Computed values

| Crystal | Symmetry | Case | Method | Remark | Formation energy [eV] |
|---|---|---|---|---|---|
| trigonal Mg2AsI | No. 156 | V_Mg⁰ defect (4-fold site), 36-atom supercell, -0.75% in-plane biaxial strain, (0001)-oriented in the ordered crystal's frame, pure-element reservoirs | DFT-r2SCAN | doubtful: it includes the strain energy of another functional's geometry | 1.49 |
| MgPbCSe | R3m | neutral C-on-Se antisite, 28-atom cell, from the pure elements | DFT-PBEsol | - | 3.62 |
| monoclinic MnCdTe2 | No. 8 | V_Te⁰ defect (next to 3 Cd and 1 Mn), vs. pure elements, 32 atoms/cell | DFT (LDA) | doubtful: it includes the strain energy of another functional's geometry | 2.93 |
| inverse Heusler CoMn2Si | No. 216 | V_Co⁰ defect, vs. pure elements, 32 atoms/cell | MACE-MPA-0 (machine-learned potential) | - | 1.41 |
| hexagonal MoAsI | No. 186 | Mo_I⁰ defect, vs. pure elements, 24 atoms/cell | PET-MAD-S 1.6 (machine-learned potential) | doubtful: it includes the strain energy of another functional's geometry | 3.51 |
| trigonal Ge3Si2C3 | No. 156 | V_C⁰ defect (site 1 of 3), vs. pure elements, 32 atoms/cell | DFT-PBE | - | 0.23 |
| tetragonal AgAuCa2Sb4 | No. 115 | Ca_Sb⁰ defect (site 1 of 3), vs. pure elements, 32 atoms/cell | DFT-r2SCAN | - | -0.78 |
| triclinic TeSe5 | No. 1 | V_Se⁰ defect (site 1 of 5), 30-atom cell, Se-rich growth conditions | DFT-PBEsol | - | 0.92 |